DFT results

amorphous SiO2 with 4.1 OH/nm², band of the bend of OH bonded to Si (mixed with the Si-O stretch of OH bonded to Si; motion of the slab's own bonds; the highest in wavenumber of 4 such; one mode per cell) at the reacting site after the step O-H* + O-MoCl4* → (O)2MoCl3* + HCl (earlier: MoCl5 binds at O-H and loses Cl as HCl), 1.5 nm² cell / r²SCAN+rVV10 (remark: such values missed their lab check in r2SCAN+rVV10; one small patch, and a learned potential made the glass; the product may have lower forms) / harmonic wavenumber 1065 cm-1
InGaZnO4 in the amorphous phase, O atom (bonded to 1 In, 1 Ga and 2 Zn; 3.48 Å from the defect) at an O vacancy (charge 0; the missing O was bonded to 1 In and 3 Ga; nearest metals Ga at 1.8 Å, Ga at 2.3 Å, Ga at 2.3 Å, In at 2.4 Å and Ga at 3.6 Å) / r²SCAN (remark: not checked against measurements; a learned potential made the glass; it may ionize in a larger cell; with the core hole its sign may differ) / initial-state O 1s binding-energy shift (relative to its element's mean in the defect-free film) -0.27 eV / initial-state O 1s binding-energy shift (relative to the same atom without the defect) -0.02 eV